Computed values

gas-phase dissociative ionization e⁻ + InCl3(PMe3) → InCl3⁺ + PMe3 + 2 e⁻; PBE0-D3(BJ)//ωB97X-D3(BJ) (remark: not checked against measurements); thermochemical threshold energy at 0 K 12.41 eV
gas-phase reaction e + H₂CS → HCS + H⁺ + 2e; PBE0-D3(BJ)//ωB97X-D3(BJ) (remark: not checked against measurements); thermochemical threshold energy at 0 K 17.43 eV
gas-phase reaction e + LaI₂(OH) → LaI(OH) + I⁺ + 2e; B2GP-PLYP-D3(BJ)//ωB97X-D3(BJ) (remark: not checked against measurements; includes a large, rough spin-orbit shift); thermochemical threshold energy at 0 K 14.22 eV
gas-phase EI fragmentation GaClI + e⁻ → [GaI]⁺ + Cl + 2e⁻; CCSD(T)//ωB97X-D3(BJ) (remark: not checked against measurements); thermochemical threshold energy at 0 K 11.23 eV
the gas-phase dissociative ionization e⁻ + SeO2(OH)2 → SeO2(OH) + OH⁺ + 2 e⁻; B2GP-PLYP-D3(BJ)//ωB97X-D3(BJ) (remark: not checked against measurements); thermochemical threshold energy at 0 K 15.70 eV
electron-induced dipolar dissociation of gaseous AlHBr into Br⁻ and AlH⁺; r²SCAN-D4//ωB97X-D3(BJ) (remark: not checked against measurements); thermochemical threshold energy at 0 K 8.03 eV
the gas-phase ion-pair formation e⁻ + AlFI2 → AlI2⁺ + F⁻ + e⁻; B2GP-PLYP-D3(BJ)//ωB97X-D3(BJ) (remark: not checked against measurements); thermochemical threshold energy at 0 K 10.15 eV
gas-phase ion-pair formation e⁻ + AlMe(nBu) → AlMe⁺ + nBu⁻ + e⁻; B2GP-PLYP-D3(BJ)//ωB97X-D3(BJ) (remark: not checked against measurements); thermochemical threshold energy at 0 K 9.45 eV
the gas-phase ion-pair formation e⁻ + HfCp(OH) → HfCp⁺ + OH⁻ + e⁻; PBE0-D3(BJ)//ωB97X-D3(BJ) (remark: not checked against measurements; a ground state's spin is unsure); thermochemical threshold energy at 0 K 9.94 eV
cleavage of the SnH–vinyl bond upon electron attachment to the isolated molecule to give SnH and the C₂H₃⁻ anion; r²SCAN-D4//ωB97X-D3(BJ) (remark: not checked against measurements); thermochemical threshold energy at 0 K 2.06 eV
the gas-phase dissociative ionization e⁻ + WMe5 → WMe4⁺ + CH3 + 2 e⁻; ωB97M-V//ωB97X-D3(BJ) (remark: not checked against measurements); thermochemical threshold energy at 0 K 8.30 eV
gas-phase EI fragmentation POI + e⁻ → [PO]⁺ + I + 2e⁻; r²SCAN-D4//ωB97X-D3(BJ) (remark: not checked against measurements); thermochemical threshold energy at 0 K 11.09 eV
the gas-phase dissociative ionization e⁻ + GaMe3(NCMe) → GaMe2(NCMe) + CH3⁺ + 2 e⁻, NCMe: acetonitrile; r²SCAN-D4//ωB97X-D3(BJ) (remark: not checked against measurements); thermochemical threshold energy at 0 K 13.16 eV
the gas-phase ion-pair formation e⁻ + MoMeF2 → MoMeF⁺ + F⁻ + e⁻; CCSD(T)//ωB97X-D3(BJ) (remark: not checked against measurements); thermochemical threshold energy at 0 K 10.21 eV
GaFBr + Br⁻ channel of DEA to gaseous GaFBr₂; B2GP-PLYP-D3(BJ)//ωB97X-D3(BJ) (remark: not checked against measurements); thermochemical threshold energy at 0 K 0.29 eV
gas-phase ion-pair formation e⁻ + P(tBu) → P⁻ + tBu⁺ + e⁻; r²SCAN-D4//ωB97X-D3(BJ) (remark: not checked against measurements); thermochemical threshold energy at 0 K 8.27 eV